Calculated properties

Compound	System	Functional	Remark	Core-level C 1s binding energy (from the vacuum level of the adsorbate-free surface, calibrated to one measured line) [eV]
a-SiO2 (4.1 OH/nm²)	C atom (in a molecule with no bond to the surface; bonded to 3 H and C) of intact adsorbed HexSH, 0.69 nm⁻² coverage	PBEsol ΔSCF on r2SCAN+rVV10 geometries	its lab check passed, but had no case like this; one small patch, and a learned potential made the glass; the surface is metastable, as it has a lower form	289.55